| crystal | space group | functional | result |
|---|---|---|---|
| WTaN | P4/nmm | LDA | DOS near EF (about ±0.2 eV) 0.242 states/eV per atom |
| ZnPdHf4 | Cmmm | PBEsol+DMFT | maximum PM-phase persistent d-shell moment 0.000 μB; max. d-shell μ_inst 0.781 μB; quasiparticle mass renormalization 1.002 |